DFT results

1. a-SiO₂ with a surface OH coverage of 4.1 per nm², reaction OH* + PhCOOH → C7H5O2* + H2O (PhCOOH = benzoic acid), 1.45 nm² supercell: ωB97M-V//r2SCAN+rVV10 (remark: r2SCAN+rVV10 missed its lab check on barriers; an unconfirmed saddle; one patch of a glass that a learned potential made; the slab has a lower form) barrier height measured from the adsorbed state 1.17 eV, E_TS relative to the separated reactants -0.25 eV
2. (2×1)-reconstructed Si(100) carrying one F on every dimer atom, etch step F2(g) → F (on a further Si) + F (on its neighbour Si and the site's own Ge), with the surface's Si-Ge (the named bond) parted (the first reaction of F2 near the Ge-Si back bond of (*Si)2(*SiF)GeF; Ge in place of the reacting Si atom), 1.18 nm² surface cell: r2SCAN+rVV10 (remark: this method missed its lab check on barriers; another bond may react more easily) barrier height measured from the adsorbed state 0.08 eV, transition state energy with respect to the separated reactants -0.14 eV, reverse barrier 5.47 eV, overall activation barrier (maximum energy increase from any state to a subsequent one) 0.08 eV